According to DFT-HSE06, monoclinic PbNb₂O₆ [C2/m] (-1.5% biaxial strain in the (001) plane) has a calculated smallest direct gap of 4.248 eV, an E(ε) − E(0) of 4.230 meV atom⁻¹ and a mean in-plane normal stress in the tension-positive convention of -3.044 GPa.